DFT results

Sn2PbSi (Pmm2), +1.5% biaxial strain in the (001) plane / MACE-MPA-0 (machine-learned potential) / strain energy Es 1.539 meV per atom / avg. in-plane stress (+ = tension) 0.503 GPa
Ta3Al5 (Pmmm, #47), biaxial ε∥ = +2.4%, (010) plane / MACE-MPA-0 (machine-learned potential) / strain energy Es 11.33 meV per atom / avg. in-plane stress (+ = tension) 4.417 GPa